Compound	Symmetry	System	Functional	Remark	Change in defect formation energy at -1.5% volumetric strain under hydrostatic deformation, charge state -1, Fermi level at the VBM [meV]	Change in defect formation energy at +1.5% volumetric strain under hydrostatic deformation, charge state -1, Fermi level at the VBM [meV]	Formation energy at -2% (001) biaxial strain relative to the unstrained crystal, charge state -1, Fermi level at the valence band maximum [meV]	Formation energy at +2% (001) biaxial strain relative to the unstrained crystal, charge state -1, Fermi level at the valence band maximum [meV]	Formation enthalpy change of the defect in charge state -1 with uniaxial loading along [100] to -1% strain, preferred orientation, Fermi energy at the valence-band edge [meV]	Formation enthalpy change of the defect in charge state -1 with uniaxial loading along [100] to +1% strain, preferred orientation, Fermi energy at the valence-band edge [meV]
4H-SiC	P63mc	Be on Si's site next to Cl on C's site, in its lowest form at each charge	HSE06	not checked against measurements	199	-201	393	-662	1	-168